Calculated properties

r2SCAN+rVV10 with HSE06 band edges run on antimonselite (Sb2Se3), Mg_Sb defect, at the 4c position, 6 × Se at ⟨d⟩ = 2.95 Å (remark: this method missed its lab check) finished: most positive stable charge = 1 e, lower limit of the stable charge states = -1 e
hybrid DFT (HSE06) run on rutile TiO2, Ir_Ti defect, charge 0, spin 1/2, about C2h symmetry, nucleus: O with 3 Ti at 1.95 to 1.98 Å, 4.08 Å from the atom with the most spin, mean of 4 alike finished: ¹⁷O HFC principal value Aii (lowest in magnitude) = 0.02 MHz, ¹⁷O principal hyperfine coupling constant (middle by magnitude) = 0.05 MHz, ¹⁷O principal hyperfine coupling constant (largest in magnitude) = -1.26 MHz, core-polarization contribution to the ¹⁷O isotropic hyperfine coupling constant = 0.25 MHz
hybrid DFT (HSE06) run on HfO2 [#29], W_Hf defect, charge +1, spin 1/2, about C1 symmetry, nucleus: W with 7 O at 1.93 to 2.20 Å, part of the defect and with the most spin (remark: transition-metal guests' couplings missed their lab check; much of the isotropic part may be the PAW potential's error; the PAW potential made test molecules' isotropic parts too large; the electron may be partly the host's own; the orbital term is left out, and may be large; the isotropic part lacks core polarization; in a test radical the isotropic part was over 25% off the all-electron value) finished: ¹⁸³W hyperfine tensor principal value of smallest magnitude = -114 MHz, intermediate-magnitude principal value of A(¹⁸³W) = -172 MHz, ¹⁸³W hyperfine coupling Azz (principal component with the largest absolute value) = -245 MHz
DFT (PBEsol) run on diffusion of the pair of substitutional Al and a vacancy on Si sites along the coincidence interface of tetragonal MoSi2(110) with Ti-terminated TiN(111), domain-matched at 4:9 surface unit cells, 0.1° twist, TiN carrying strains of 0.9% and 0.6% (remark: the same calculation in r2SCAN missed its lab check; an idealized interface) finished: diffusion barrier along [-111] = 2.01 eV, migration energy in the plane, orthogonal to [-111] = 2.01 eV, migration barrier along the easiest direction, referenced to bulk = 1.39 eV, migration barrier in the easiest direction minus the bulk's, plus the segregation energy = 0.64 eV
harmonic transition-state theory on RPBE//rev-vdW-DF2 run on reaction Rh(MeCp)(chd)* → Rh(chd)* + (MeCp)* on Rh(211) precovered with 1.7 (MeCp) per nm², 1.78 nm² cell, chd: 1,3-cyclohexadiene (remark: an adsorbed state may be short-lived; the layer has a lower arrangement that the search missed; the barrier may be far too high, as the top wasn't joined to the reactant; no saddle, as the path falls straight to the products; may be too fast, as any rise to the separated fragments isn't counted; the reactant is unbound in this method, so this means little) finished: log10(k1/s⁻¹), forward step, T = 200 °C = 0.4, log10(k1/s⁻¹), forward step, T = 300 °C = 2.5, log10(k1/s⁻¹), forward step, T = 400 °C = 4.0
RPBE at r2SCAN's lattice run on monoclinic ZrO2 [#14], N_O–Hf_Zr, charge +2, at a 3-fold site of O, C1 symmetry, local vibrational mode: the only one, mainly a stretch of O-N (remark: its lab check passed, but had no case like this) finished: harmonic vibrational wavenumber = 976 cm⁻¹
PBEsol on HSE06 geometries run on 4H-SiC, Ru_Si defect, 4H polytype, charge -1, spin 1/2, on the hexagonal site of Si, about Cs symmetry, nucleus: C with 3 Si at 1.83 Å and 1 Ru at 2.07 Å, 2.07 Å from the atom with the most spin finished: carbon-13 contact hyperfine coupling = 14.4 MHz, dipolar part of the ¹³C hyperfine interaction, (A∥ − A_iso)/2 = 6.51 MHz, atomic spin population (Voronoi partitioning) = 0.079 electrons
r2SCAN on HSE06 geometries run on alpha-Al2O3, La_Al–Hf_Al, charge +2, spin 1/2, about C1 symmetry, nucleus: O with 4 Al at 1.88 to 2.23 Å and 1 O at 2.08 Å, with the most spin (remark: in a test radical the isotropic part was over 25% off the all-electron value) finished: a_iso(¹⁷O) = -77.3 MHz, ¹⁷O dipolar hyperfine coupling T (A∥ = a_iso + 2T) = -75.8 MHz
ωB97M-V/C-PCM//B3LYP-D4 with no outer waters and a literature proton hydration energy run on the aqueous equilibrium [Pb(C2H7NO)(H2O)4]²⁺ ⇌ [Pb(C2H7NO)(OH)]⁺ + 3 H2O + H⁺, ligand, in any protonation state: ethanolamine (remark: the same calculation in ωB97M-V/SMD missed its lab check) finished: −log Ka at 25 °C = 6.1
RPBE run on 2H-MoS2, Ti_Mo–C_S, 2H polytype, at the measured lattice, charge 0, Cs symmetry, local vibrational mode: the 3rd highest of 3 (remark: may lie within the host's longitudinal optical band) finished: harmonic vibrational wavenumber = 482 cm⁻¹
PBE0-D3(BJ)//ωB97X-D3(BJ) run on HfCl3F + HF → HfCl2F2 + HCl (gas-phase protonolysis) (remark: the same calculation in ωB97M-V missed its lab check on transition metals' reaction enthalpies) finished: enthalpy of reaction at 298 K = -18.3 kJ/mol
HISS run on rhombohedral perovskite LaAlO3, V_La defect, spin-polarized, total moment 2 μB at charge state -1 and 1 μB at charge state -2 finished: configuration coordinate displacement ΔQ for the -1/-2 transition = 4.03 amu^½ Å, maximum atomic displacement between charge states -1 and -2 = 0.26 Å
DFT (r2SCAN) run on interstitial Rh atom in amorphous hydrogenated silicon carbonitride, a-SiCN:H, containing 21 at.% H, total cell charge 0, mean over cells of the lowest-energy site (remark: the glass is a bond-switching model; the guest binds to a flaw of the glass in some cells) finished: atoms-in-molecules (AIM) charge on Rh = -0.51 e, total magnetic moment = 1 Bohr magnetons
HSE06 on r2SCAN geometries run on a-In–Ga–Zn–O with cation ratio In:Ga:Zn = 4:1:1, In atom (bonded to 6 O; 3.75 Å from the defect) at an O vacancy (charge 0; the missing O was bonded to 3 In and 2 Zn; nearest metals In at 1.5 Å, In at 2.3 Å, In at 2.4 Å, Zn at 2.4 Å and Zn at 2.5 Å) (remark: such values missed their lab check, which had only other elements; a learned potential made the glass) finished: nuclear quadrupole interaction constant C_Q(¹¹⁵In) = 144 MHz
harmonic transition-state theory on rev-vdW-DF2 run on reaction Ru(CH3)Cp(CO)2* → Ru(CH2)Cp(CO)2* + H* on Ru(0001) precovered with 10.1 H per nm², surface cell area 1.59 nm² (remark: this method missed its lab check on clean surfaces' barriers; the search may have missed a lower arrangement of the layer; may be too fast, as any rise to the separated fragments isn't counted) finished: log10(k1/s⁻¹), forward step, T = 200 °C = 9.0, log10(k1/s⁻¹), forward step, T = 300 °C = 9.7, log10(k1/s⁻¹), forward step, T = 400 °C = 10.2, log10(reaction probability per collision from the gas) at 300 °C, site blocking by the layer ignored = 0.0
HISS run on As_Ga substitutional defect near the Al2O3/In0.5Ga0.5As(001) interface (cation-terminated In0.5Ga0.5As face), d = 3.1 Å from interface 1 on the In0.5Ga0.5As side, upper In0.5Ga0.5As (001) face with cation termination contacting Al2O3, 4×As coordination (remark: one site in one model; shallow levels aren't counted; the defect moves or rebonds away from this site) finished: lowest-energy charge state with the Fermi level at the In0.5Ga0.5As valence band edge = 2 e, most stable defect charge when the Fermi energy is at the bottom of the In0.5Ga0.5As conduction band = 0.00 e